When Ge7C (Amm2) (+1.6% biaxial strain in the (001) plane) is calculated with SOGGA, the DOS within ~0.2 eV of E_F is 0.148 states/eV per atom, the energy relative to the unstrained structure is 3.689 meV per atom and the average of the two in-plane principal stresses (tension taken as positive) is 1.923 GPa.